[r²SCAN] orthorhombic CaNi6Zn6 in Immm: nearest neighbours (Ni–Zn) = 2.43 Å, nearest neighbours (Ni–Ni) = 2.46 Å, nearest neighbours (Ca–Zn) = 2.80 Å
[r²SCAN] tetragonal Hf2Pt9Ga in P4/mmm: states at the Fermi level = 0.34 per eV per atom